DFT results

Ni2NbSn [Fm-3m]; r²SCAN; shear modulus: 49 GPa; Young's modulus: 134 GPa
tetragonal La<sub>2</sub>MgSb<sub>4</sub> [P-4m2, tetragonal]; r2SCAN+rVV10; shear modulus: 30 GPa; Young's modulus: 76 GPa
monoclinic AuSbTe [C2/c, monoclinic]; r2SCAN+rVV10; shear modulus: 25 GPa; Young's modulus: 62 GPa
orthorhombic AgGePS [Pca2<sub>1</sub>, orthorhombic]; r²SCAN; shear modulus: 25 GPa; Young's modulus: 66 GPa
tetragonal ZrCu<sub>6</sub>Si<sub>2</sub> [P4/mmm, tetragonal]; r2SCAN+rVV10; shear modulus: 57 GPa; Young's modulus: 152 GPa
moganite-type AlPO4 [P2/c]; r²SCAN; shear modulus: 24 GPa; Young's modulus: 53 GPa; vs experimental value: AlPO4 (berlinite, P3121): shear modulus 33 GPa (single crystal, 298 K, isotropic average)
monoclinic U<sub>2</sub>Au<sub>3</sub>Ga [C2/c, monoclinic]; r²SCAN; shear modulus: 33 GPa; Young's modulus: 88 GPa
orthorhombic CrNi<sub>5</sub> [Cmmm, orthorhombic]; r2SCAN+rVV10; shear modulus: 108 GPa; Young's modulus: 275 GPa